{"formula": "InCd3", "sg": "Pm-3m, no. 221", "case": "lattice parameters set to NbCd3 values", "xc": "DFT-r2SCAN", "average DOS within approximately ±0.2 eV of the Fermi level [states/eV per atom]": 0.277, "average Fermi velocity [10⁵ m/s]": 15.72, "Hill shear modulus [GPa]": 15.51, "VRH Young's modulus [GPa]": 44.47, "elastic stiffness c11 [GPa]": 166.2, "elastic stiffness c12 [GPa]": 83.96}
{"formula": "InAu2Sb2", "sg": "I4/mmm, no. 139", "xc": "DFT-PBE", "ΔEf [eV per atom]": 0.04}
{"formula": "zirconium nitride", "sg": "P6_3/mmc, no. 194", "xc": "DFT-PBE", "remark": "doubtful", "average Fermi velocity [10⁵ m/s]": 4.663}
{"formula": "LaCr2BO6", "sg": "R32, no. 155", "xc": "DFT-PBE", "remark": "not the ground state", "harmonic mean of the directional hole effective masses [m0]": 2.707, "largest atomic spin magnetic moment [Bohr magnetons]": 2.566}